Calculated properties

Formula & Symmetry & System & Method & Remark & Result \\
\hline
Ge & Fd-3m, no. 227 & P dopant at an Ge lattice site, 1/2⟨110⟩{001} Lomer edge dislocation,, Burgers vector 1/2⟨110⟩, line along ⟨110⟩, glide plane (001), core structure: 5/7 ring, one defect per 16.1 Å of line & HSE06 on r2SCAN geometries & the same calculation in r2SCAN missed its lab check in Si; an electronic state is unsure; the crystal between the cell's cores is strongly sheared & binding energy to the dislocation (positive = attractive) at a Fermi level 0.05 eV above the VBM 0.80 eV; binding energy to the dislocation (positive = attractive) at a Fermi level 0.14 eV above the VBM 0.80 eV \\
rutile (TiO2) & - & Mg_{Ti} center, charge -1, spin 1/2, about Cs symmetry, nucleus: Ti with 6 O at 1.91 to 2.02 Å, 4.54 Å from the atom with the most spin, mean of 2 alike & hybrid DFT (HSE06) & this charge is never the stable one & smallest-magnitude principal value of the ⁴⁷Ti hyperfine tensor -0.13 MHz; principal value of A(⁴⁷Ti) with the second-largest magnitude -0.14 MHz; principal titanium-47 hyperfine parameter of greatest magnitude -0.64 MHz; core contribution to A_iso(⁴⁷Ti) 0.00 MHz \\
surface of dried amorphous SiO2, with exposed Si atoms under strain and 1.4 free OH per square nanometre & - & F atom (bonded to Si of the surface) of reacted XeF2 (split into FXe (on O) and F (on Si)), coverage 0.69 per nm² & HSE06 ΔSCF on r2SCAN+rVV10 geometries & its lab check passed, but had no case like this; one small patch, and a learned potential made the glass; the surface is metastable, as it has a lower form; other products may be lower & F 1s binding energy (referenced to the vacuum level of the adsorbate-free surface, calibrated to one measured line) 692.75 eV \\
amorphous InGaZnO4 surface with OH at an areal density of 6.9 nm⁻² & - & Ti atom (bonded to 4 N, and to O of the surface) of intact adsorbed Ti(NMe2)4, coverage 0.86 per nm² & r2SCAN ΔSCF on r2SCAN+rVV10 geometries & its lab check passed, but had no case like this; one small patch, and a learned potential made the glass; the surface is metastable, as it has a lower form; its calibration, in a metal, may not carry over; less sure for a transition metal in a compound & Ti 2p3/2 binding energy (referenced to the vacuum level of the adsorbate-free surface, calibrated to one measured line) 460.72 eV \\
reaction of the F⁻ anion with Ge(OH)2F–OGe(OH)3 (model compound for GeO2) that cleaves the Ge–O linkage in water & - & 3 further explicit waters, etchant at 1 mol/L, associative path & PBE0-D3(BJ)/SMD//B3LYP-D4 & this method missed its lab check & free energy of the pre-reaction complex with respect to the isolated reactants at 25 °C -7.3 kJ mol⁻¹; free energy of the Ge–F bond-forming transition state TS1 relative to the isolated reactants at 25 °C 8.5 kJ mol⁻¹; ΔG for forming the first intermediate, an adduct, from the separate reactants at 25 °C -25.7 kJ mol⁻¹; ΔG of TS2 vs. separated reactants (Ge–O formation, 25 °C) 8.3 kJ mol⁻¹; ΔG of the second intermediate vs. separated reactants (adduct, 25 °C) -1.8 kJ mol⁻¹; ΔG‡ of TS3 (step with 2 H transfers) with respect to the separated reactants at 25 °C 27.9 kJ mol⁻¹ \\
clean Si(001)-(2×1) surface & - & band of the wag of SiH2 bonded to C and Ge (mixed with the rock of CH3 bonded to Si; one mode per cell) at the reacting site after the step SiH3CH3(g) → SiH2CH3* + H* (at the two atoms of one dimer (bare Si and bare Ge)), 2.4 nm² cell & DFT (PBEsol) & not checked against measurements; the product may have lower forms & surface-normal component of the infrared intensity per cell 9.9 km/mol \\
reaction 2 Co(tmeda)Cl2(g) + SiHCl3(g) + 3 H2(g) → Co2Si(s) + 2 tmeda(g) + 7 HCl(g) & - & tmeda: tetramethylethylenediamine & RPBE//rev-vdW-DF2 & this method missed its lab check, putting depositions too far uphill & E_elec(products) − E_elec(reactants) 1.93 eV; ΔG_rxn (200 °C, each gas at 1 bar) -0.27 eV; ΔG_rxn (300 °C, each gas at 1 bar) -0.69 eV; ΔG_rxn (400 °C, each gas at 1 bar) -1.11 eV \\
β-ZrF4(100) surface & - & reaction Zr(NH2)2* + F* + NH3(g) → Zr(NH2)3* + HF(g) at a top Zr atom (originally bonded to 6 F), 1.54 nm² cell & RPBE//r2SCAN+rVV10 & not checked against measurements; a state may be metastable & ΔE_rxn for the ligand-uptake step 1.15 eV \\
CO(ads) on TiN(100), mixed N–Ti termination & - & 1.07 nm² cell & r2SCAN+rVV10//rev-vdW-DF2 & not checked against measurements; at best metastable in rev-vdW-DF2; a forced packing, past saturation & ΔE_ads per adsorbate (mean, 15.8 nm^-2, negative = exothermic) -0.17 eV \\
H-terminated Ge(001)-(2×1) except at the reaction site & - & reaction SiH4(g) → SiH3* + H* (dissociative adsorption; SiH3 goes to the Ge atom and H to the Sn atom) at the two atoms of one dimer (bare Ge and bare Sn), 2.56 nm² cell & transition-state theory on HSE06-D3(BJ)//r2SCAN+rVV10 with a ωB97M-V cluster correction & r2SCAN+rVV10 missed its lab check on barriers & decadic logarithm of the rate per available site in 1/s, from the gas phase over the barrier, at 1 Torr and 300 °C -8.9; decadic logarithm of the rate per available site in 1/s, from the gas phase over the barrier, at 1 Torr and 400 °C -7.1; decadic logarithm of the rate per available site in 1/s, from the gas phase over the barrier, at 1 Torr and 500 °C -5.8; log₁₀ of the first-order rate constant for reaction from the adsorbed state, in s⁻¹, at 300 °C -2.6; log₁₀ of the first-order rate constant for reaction from the adsorbed state, in s⁻¹, at 400 °C -0.5; log₁₀ of the first-order rate constant for reaction from the adsorbed state, in s⁻¹, at 500 °C 1.1 \\
single Li atom on S-deficient freestanding monolayer 1H-TaS2, one S atom removed from the top surface & - & at the transition state for passing through & rev-vdW-DF2 & - & z coordinate relative to the sheet's mid-plane -0.27 angstrom; Bader partial charge of lithium 0.79 e; Hirshfeld magnetic moment of Li 0.00 μB; total spin moment of the cell 0 μB; d_min(Li–S) 2.05 angstrom; d_min(Li–Ta) 2.27 angstrom \\
3C-SiC & F-43m, no. 216 & Hf_{Si} center, neutral & DFT (r2SCAN) & - & isotropic on-site force constant of Hf 28.9 eV/Å² \\
Zr-doped In2O3 (Ia-3, 6.25% of In sites substituted, 1.9×10²¹ cm⁻³) & - & periodic array of neutral dopants, site beside 6 O, at the undoped r2SCAN lattice, site symmetry 2, no spin-orbit coupling & LAK on r2SCAN geometries & the same calculation in HSE06 missed its lab check; another form is close in energy, and other methods may prefer it & calculated shift in bandgap energy from the undoped to the doped crystal (host-like band edges) 0.228 eV \\
Ag & Fm-3m, no. 225 & migration of the O interstitial, under 1 bar each of H2O and H2, as if the solution stayed dilute and no compound formed & r2SCAN + harmonic transition-state theory & this method missed its lab check on diffusivities & log10 permeability in atoms/(m·s) at 100 °C -18.3; log10 permeability in atoms/(m·s) at 400 °C -0.9; log10 permeability in atoms/(m·s) at 800 °C 7.3 \\
pseudomorphic vanadium on rhodium (100) & - & - & rev-vdW-DF2 & the same calculation in r2SCAN+rVV10 missed its lab check on wetting & energy change per atom on transferring metal from its unstrained bulk to monolayer 1 (negative when it wets) -0.10 eV; Δγ = (EML/sub − E_sub − N E_bulk)/A -0.22 J/m²; energy per atom to bury the first monolayer beneath the top substrate layer -1.15 eV \\
substrate-free HfO2 film with a thickness of 6 cation layers, cut parallel to the (010) plane of the polar Pca21 crystal & - & polar axis c, with 2 NH3 taken up on each face per 26 Å² cell & HSE06 on r2SCAN+rVV10 geometries & not checked against measurements; sensitive to the arrangement of H; the k-mesh can miss a band edge & electron affinity from the bulk CBM, averaged over both surfaces -0.18 eV \\
wurtzite AlN with 41.7% Sc on the cation sublattice & - & stress-free, one quasi-random Al28Sc20N48 cell, single domain & hybrid DFT (HSE06) & functionals disagree widely & clamped-film piezoelectric coefficient d33,f along c 16.97 pm/V \\
near-interface oxygen vacancy in a-Al2O3/a-In3GaZn2O8 & - & 2.3 Å into the amorphous In3GaZn2O8 from interface 1, at a site bonded to 2 Ga + 1 Zn, Fermi level at the VBM of amorphous In3GaZn2O8, against O2 molecules & DFT (r2SCAN) & one site in one model; not checked against measurements & defect formation energy in charge state 0 3.79 eV \\
elementary step SiF2N(CH3)2* + * → SiFN(CH3)2* + F* on tetragonal WSi2(112) with Si termination & - & - & r2SCAN+rVV10//rev-vdW-DF2 & the same calculation in rev-vdW-DF2 missed its lab check & energy barrier for the surface reaction from the adsorbed initial state 0.79 eV \\
gas-phase dissociative electron attachment e⁻ + InMe2Cl → InMe2⁻ + Cl & - & - & B2GP-PLYP-D3(BJ)//ωB97X-D3(BJ) & not checked against measurements & thermodynamic threshold energy at 0 K 3.06 eV \\
Kr–La pair (neutral atoms, isolated) & - & lowest electronic state found, relative to the separate atoms & scalar-relativistic MP2 & not checked against measurements & energy relative to the separated atoms at R = 3 Å 0.321 eV; energy relative to the separated atoms at R = 3.25 Å 0.194 eV; energy relative to the separated atoms at R = 3.5 Å 0.141 eV \\
SiCl3CH2CHCH2 adsorbed on Si-terminated CoSi2(111) & - & - & RPBE//rev-vdW-DF2 & the same calculation in rev-vdW-DF2 missed its lab check & adsorption energy (negative values indicate binding) 0.63 eV; formation energy relative to CH4(g), SiH4(g), HCl(g) and H2(g) 1.76 eV \\
a-In–Ga–Zn–O with cation ratio In:Ga:Zn = 2:1:3 & - & Zn atom (bonded to 4 O; 3.68 Å from the defect) at interstitial H (charge -1; as a hydroxyl; nearest metals Zn at 2.4 Å, Zn at 2.5 Å, In at 2.6 Å, In at 2.6 Å and In at 2.7 Å) & DFT (r2SCAN) & such values missed their lab check; a learned potential made the glass; metals trap two of the electrons, and in HSE06 such forms are almost never as stable as charge +1; includes a lasting rearrangement of the glass & zinc-67 quadrupolar coupling C_Q 15.2 MHz; asymmetry parameter η of the electric field gradient tensor 0.56 \\
a-In–Ga–Zn–O with cation ratio In:Ga:Zn = 2:3:1 & - & O atom (bonded to 2 In and 1 Ga; 3.43 Å from the defect) at interstitial H (charge -1; as a hydroxyl; nearest metals Zn at 2.5 Å, Ga at 2.6 Å, In at 2.8 Å, In at 2.9 Å and In at 3.0 Å) & DFT (r2SCAN) & not checked against measurements; a learned potential made the glass; metals trap two of the electrons, and in HSE06 such forms are almost never as stable as charge +1; includes a lasting rearrangement of the glass; without the cell's charged background, about 0.2 eV higher per unit of positive charge; with the core hole its sign may differ & initial-state O 1s binding energy relative to the average for oxygen in the defect-free film -0.43 eV; initial-state O 1s core-level shift (CLS) from the same atom's binding energy in the pristine structure -0.27 eV \\
a free-standing (101) film of 6 cation layers cut from polar orthorhombic (Pca21) Hf0.5Zr0.5O2 & - & polar axis c, Hf and Zr in alternate planes, bare & LDA on r2SCAN+rVV10 geometries & not checked against measurements & ΔE_bulk of the parent phase relative to the m-phase (P21/c) 43.3 meV per cation; vacuum level difference between the polar faces (positive minus negative) -0.81 eV \\
gas-phase dissociation EtCpH → EtCp + H & - & parent molecule: 1-ethylcyclopentadiene & B2GP-PLYP-D3(BJ)//ωB97X-D3(BJ) & not checked against measurements & bond cleavage energy at 0 K 3.36 eV \\
face-centered cubic Rh & - & Co_{Rh} center & DFT (r2SCAN) & the same calculation in PBEsol missed its lab check & diagonal component of the isotropic elastic dipole tensor, P11 = P22 = P33 (positive for lattice expansion) -3.2 eV \\
aqueous oxidation of the Si-Si bond of SiH(SiH3)2-SiH3 (a cluster model of silicon) by peracetic acid with HF & - & 3 further explicit waters, etchant at 1 mol/L, its parts already together, one-step oxidation & PBE0-D3(BJ)/SMD//B3LYP-D4 & this method missed its lab check; the change with temperature is unreliable & log10 of the Eyring rate constant per bond (s⁻¹) at 80 °C and 1 M preassociated etchant -4.5 \\
MoOCl4 on the (100)-(2×1) face of diamond with one H per dimer atom & - & coverage 0.99 per nm², intact & r2SCAN+rVV10 & not checked against measurements; the gap nearly closes, so it's sensitive to the cell and method & E_ads (negative for stable adsorption) -0.93 eV \\
reaction CH4* → CH3* + H* on Al/Ni-terminated NiAl(110) precovered with 8.5 CH3 per nm² & - & 0.94 nm² cell & harmonic transition-state theory on r2SCAN+rVV10//rev-vdW-DF2 & the same calculation in rev-vdW-DF2 missed its lab check on clean surfaces' barriers; the barrier may be too high, as the path starts above the reactants' lowest state & log10(k1/s⁻¹), forward step, T = 200 °C -13.4; log10(k1/s⁻¹), forward step, T = 300 °C -9.4; log10(k1/s⁻¹), forward step, T = 400 °C -6.5; base-10 logarithm of the per-site reverse rate constant in s⁻¹ at 300 °C and unit coverages 6.5; log10 of the probability of reaction per impinging gas molecule at 300 °C, provided the layer does not block it -21.0 \\
(0001) surface of β-Si3N4 covered by 6.0 NH2 and 6.0 NH per nm² & - & reaction N-H* + N-SiH2I* → (N)2SiH2* + HI (later ligand exchange; following N-H* + SiH2I2 → N-SiH2I* + HI; the grafted Si is bonded to one NH of the surface), 1.50 nm² cell & r2SCAN+rVV10 & - & d(Si-N) of the new bond, product 1.76 angstrom \\
CH2C(CH)OH adsorbed on the Ni(111) surface & - & - & optB88-vdW//rev-vdW-DF2 & the same calculation in rev-vdW-DF2 missed its lab check & formation energy w.r.t. CH4(g) + H2O(g) + H2(g) 3.10 eV \\